DFT results

SbHF⁻ formation by electron attachment to gas-phase SbH<sub>2</sub>F with loss of a neutral hydrogen atom | r²SCAN-D4//ωB97X-D3(BJ) (remark: not checked against measurements) | thermodynamic threshold energy at 0 K 1.37 eV
electron-impact ion-pair formation from gas-phase MnOCl<sub>2</sub> giving rearranged MnOCl⁺ and Cl⁻ | PBE0-D3(BJ)//ωB97X-D3(BJ) (remark: not checked against measurements; a ground state's spin is unsure) | thermodynamic threshold energy at 0 K 9.27 eV
the gas-phase dissociative ionization e⁻ + GaCl(OEt) → Ga(OEt) + Cl⁺ + 2 e⁻ | r²SCAN-D4//ωB97X-D3(BJ) (remark: not checked against measurements) | thermodynamic threshold energy at 0 K 15.41 eV
gas-phase dissociative ionization e⁻ + EtCOOH → CH2C(O)OH⁺ (rearranged) + CH3 + 2 e⁻, parent molecule: propionic acid | CCSD(T)//ωB97X-D3(BJ) | thermodynamic threshold energy at 0 K 11.81 eV
the gas-phase dissociative electron attachment e⁻ + InH3(NH3) → InH2(NH3)⁻ (as loosely held pieces) + H | ωB97M-V//ωB97X-D3(BJ) (remark: not checked against measurements) | thermodynamic threshold energy at 0 K 2.17 eV
Ge(OH)⁻ formation by electron attachment to gas-phase GeH(OH) with loss of a neutral hydrogen atom | B2GP-PLYP-D3(BJ)//ωB97X-D3(BJ) (remark: not checked against measurements) | thermodynamic threshold energy at 0 K 2.24 eV
electron-impact fragmentation of HfCl<sub>4</sub>(NH<sub>3</sub>) gas into the anion HfCl<sub>4</sub>⁻ and the cation NH<sub>3</sub>⁺ | r²SCAN-D4//ωB97X-D3(BJ) (remark: not checked against measurements) | thermodynamic threshold energy at 0 K 9.75 eV
ion-pair production in the gas phase (e + BiOF → BiO⁺ + F⁻ + e) | B2GP-PLYP-D3(BJ)//ωB97X-D3(BJ) (remark: not checked against measurements) | thermodynamic threshold energy at 0 K 8.55 eV
gas-phase dissociative electron attachment e⁻ + BHMeCl → BHMe⁻ + Cl | PBE0-D3(BJ)//ωB97X-D3(BJ) (remark: not checked against measurements) | thermodynamic threshold energy at 0 K 5.43 eV
the gas-phase dissociative ionization e⁻ + W(CO)2(N2) → W(CO)2⁺ + N2 + 2 e⁻ | CCSD(T)//ωB97X-D3(BJ) (remark: not checked against measurements; some of this molecule's thresholds have a large triples correction; a ground state's spin is unsure) | thermodynamic threshold energy at 0 K 8.67 eV
gas-phase EI fragmentation TaCl<sub>5</sub>(C<sub>2</sub>H<sub>4</sub>) + e⁻ → [TaCl<sub>4</sub>(C<sub>2</sub>H<sub>4</sub>)]⁺ + Cl + 2e⁻ | r²SCAN-D4//ωB97X-D3(BJ) (remark: not checked against measurements) | thermodynamic threshold energy at 0 K 10.59 eV
the gas-phase ion-pair formation e⁻ + InEt2Cl → InEt2⁺ + Cl⁻ + e⁻ | r²SCAN-D4//ωB97X-D3(BJ) (remark: not checked against measurements) | thermodynamic threshold energy at 0 K 6.47 eV